We ran r²SCAN on an O atom (bonded to 3 In and 1 Ga; 3.34 Å from the defect) at an O vacancy (charge +2; the missing O was bonded to 3 In and 1 Ga; nearest metals Ga at 2.1 Å, In at 2.3 Å, In at 2.6 Å, In at 2.6 Å and Ga at 3.3 Å) in a-InGaZnO<sub>4</sub> (low density, 5.53 g/cc) (remark: such values missed their lab check; a learned potential made the glass; includes a lasting rearrangement of the glass) and found that its ¹⁷O QCC (C_Q) is -2.12 MHz and its quadrupole asymmetry parameter η is 0.34. We ran r²SCAN on an O atom (bonded to 2 In and 1 Ga at 1.85 to 2.13 Å) in a-InGaZnO (In:Ga:Zn = 2:1:1) (defect-free, quenched sample 2) (remark: such values missed their lab check; a learned potential made the glass) and found that its ¹⁷O QCC (C_Q) is 3.57 MHz and its quadrupole asymmetry parameter η is 0.57. When an O atom (bonded to 3 In and 1 Zn at 1.96 to 2.47 Å) in a-InGaZnO (In:Ga:Zn = 3:1:2) (defect-free, quenched sample 7) is calculated with HSE06 on r2SCAN geometries (remark: such values missed their lab check; a learned potential made the glass), the ¹⁷O QCC (C_Q) is 3.57 MHz. When an O atom (bonded to 2 In and 1 Zn; 3.43 Å from the defect) at interstitial H (charge -1; as a hydroxyl; nearest metals In at 2.6 Å, In at 2.6 Å, Zn at 2.7 Å, Zn at 2.8 Å and Zn at 3.0 Å) in a-InGaZnO (In:Ga:Zn = 2:1:2) is calculated with HSE06 on r2SCAN geometries (remark: such values missed their lab check; a learned potential made the glass; it may ionize in a larger cell; metals trap two of the electrons, and in HSE06 such forms are almost never as stable as charge +1; includes a lasting rearrangement of the glass), the ¹⁷O QCC (C_Q) is 5.79 MHz.